DFT-r2SCAN run on low-density amorphous structure of InGaZnO4 at 5.24 grams per cubic centimetre, H atom (neighbours Ga at 1.67 Å (which has 3 O), Zn at 1.89 Å (3 O); nearest O at 2.70 and 2.76 Å) at an O vacancy holding one H (charge +1; as H on metal; the missing O was bonded to 1 In, 2 Ga and 1 Zn; nearest metals Ga at 2.0 Å, Ga at 2.0 Å, Zn at 2.1 Å, In at 2.4 Å and Zn at 3.7 Å) (remark: such values missed their lab check, which had only other elements; a learned potential made the glass; the structure isn't a minimum in HSE06) finished: quadrupole coupling C_Q of ²H = 0.062 MHz, field-gradient asymmetry η = 0.10